formula; space group; observed; method; result
IrMo3Te5; P-1, No. 2; -; r²SCAN+rVV10; volume 27.4 Å³/atom
Ca2RuH6; Fm-3m, No. 225; density = 3.32 g/cm³ (fluorite-type metal lattice); r²SCANh; "calculated least direct gap 3.67 eV; density 3.36 g/cm³; energy above competing phases -285 meV/atom"
Ag2ZnPtS4; P3m1, No. 156; -; r²SCAN+rVV10; formation energy -0.34 eV/atom
Sr3Sn2S7; Pbam, No. 55; -; r²SCAN+rVV10; calculated least direct gap 0.81 eV
ZrFe2Co2Si2; Pnnm, No. 58; -; r2SCAN meta-GGA; "shear modulus 86 GPa; Young's modulus 222 GPa"
C14H8N2Se; P21; -; r²SCAN+D4; "density 1.76 g/cm³; energy above competing phases 264 meV/atom"
MgMoF8; P-3, No. 147; -; r²SCAN+rVV10; calculated least direct gap 3.98 eV
Co2PdAuGe2; Amm2; -; r2SCAN meta-GGA; net magnetic moment 0.00 μB/atom
InC; Immm, No. 71; -; r²SCAN+rVV10; "density 5.64 g/cm³; energy above competing phases 805 meV/atom; cohesive energy 4.37 eV/atom; states at Fermi level 0.20 per eV per atom"
Cu4IrO4; Pmm2, No. 25; -; r2SCAN meta-GGA; volume 11.0 Å³/atom
MgB2C6; P21/c, No. 14; -; HSE06 hybrid DFT; calculated least direct gap 0.54 eV
YAl(BO3)2; R-3; -; DD-RSH-CAM with spin-orbit coupling; calculated band gap 9.52 eV